| Formula | Symmetry | Case | Method | Remark | Result |
|---|---|---|---|---|---|
| ordered Ge0.125Si0.875 | No. 215 | - | DFT-PBE | - | lattice constant a 5.501 Å |
| ordered W0.5Mo0.5S1.5Se0.5 | - | molybdenum-site scandium in a sheet, x_Sc = 16.7% | DFT-PBEsol | - | theoretical widest gap near the Fermi level 1.057 eV; theoretical gap between filled and empty levels 0.000 eV |
| InGaAlP3 | No. 20 | (110)-oriented surface, 15.9 Å slab | HSE06@PBE | - | electron affinity 4.2 eV |
| Mg2Zn3O5 | C2/m | Cl substituting for O (site 1 of 3), 1 in 15 | DFT-PBE | - | substitution energy 4.2 eV |
| V2AlC MAX phase | - | (11-20)-oriented surface, 4.3 Å slab | DFT-PBEsol | doubtful: the average over energy may be far from the value at the Fermi level itself, and can even change the other way | density of states within about 0.2 eV of the Fermi level 0.509 states/eV per atom |
| YSc4N5 | C2/m | (100) surface, 9.3 Å film | DFT-PBEsol | - | ionization energy 3.8 eV |
| Bi2ScSbSe2Te4 | Pm | - | PBE+D3(BJ) | - | lattice constant a 7.327 Å; lattice constant b 4.183 Å; lattice constant c 10.18 Å; density 6.882 g/cm³; mean distance to the nearest neighbour 2.894 Å; β of the conventional cell 104.2 ° |
| Ni2GeSi | Pmc21 | - | SevenNet-l3i5 (machine-learned potential) | - | volume 13 Å³ per atom |